First-principles data

When SnO2:Zr (P42/mnm, 4.17% of the Sn sublattice, [Zr] = 1.1×10²¹ cm⁻³) (periodic array of neutral dopants, at the undoped r2SCAN lattice, no spin-orbit coupling) is calculated with TASK on r²SCAN geometries (remark: not checked against measurements), the shift of the valence band maximum on doping, referenced to the host atomic cores is -0.005 eV, the VBM spectral weight is 100 %, the Zr character of the VBM is 0.0 %, the conduction-band shift ΔE_c relative to the undoped crystal, aligned at the host cores is 0.185 eV, the spectral weight P_Km(k) of the conduction band edge state is 94 % and the Zr contribution to the conduction band minimum is 0.5 %.